Compound  Space group  Case  Functional  Remark  Result
TiMo2VTe8  Pm  -  PBEsol+SOC  -  near-Fermi-level density of states (DOS, window half-width ≈ 0.4 eV) 0.527 states/eV per atom
NaLiBi2O6  Cmmm  -  DFT-PBE  -  atomic volume 13.7 Å³ per atom
FeSi-type ruthenium monosilicide  -  biaxial ε∥ = -1.5%, (001) plane  CHGNet 0.3.0 (machine-learned potential)  -  total energy per atom referenced to zero strain -1.960 meV atom⁻¹; average in-plane stress (tensile positive) 0.816 GPa
MgFeO2  R-3m  biaxial ε∥ = +0.8%, (0001) plane  DFT-PBEsol  -  strain component in the direction normal to (0001) -0.631 %
LaPt2GeSi  Pmm2  +4.5% biaxial strain in the (100) plane, other dimensions held  DFT-PBEsol  -  near-Fermi-level density of states (DOS, window half-width ≈ 0.2 eV) 0.566 states/eV per atom; total energy per atom referenced to zero strain 69.06 meV atom⁻¹; average in-plane stress (tensile positive) 11.89 GPa
WCrO6  P4/mmm  biaxial ε∥ = -2%, (001) plane  DFT-PBE  doubtful  largest local spin magnetic moment μ_spin 0.105 μ_B; total energy per atom referenced to zero strain 19.70 meV atom⁻¹
PtNiGeSi  Pmn21  +0.75% shear strain between [100] and [010]  DFT-PBEsol  -  total DOS at the Fermi energy 0.311 states/eV per atom; total energy per atom referenced to zero strain 0.212 meV atom⁻¹; shearing stress (τ) 0.642 GPa
CsMnFeF6  Imma  -  PBE+U  -  atomic volume 17.4 Å³ per atom
Sn5Si7  Cm  -  DFT (r2SCAN)  -  atomic volume 25.7 Å³ per atom
rorisite (CaFCl)  P4/nmm  -  hybrid DFT (HSE06)  -  calculated smallest direct gap 7.254 eV
InGaAl4N6  P3m1  -  DFT (LDA)  -  calculated smallest direct gap 1.527 eV
ZrGeSiO6  P2  at 10 GPa  DFT-PBE  -  largest Ge–ligand distance in the first coordination shell 1.722 Å; volume change -10.47 %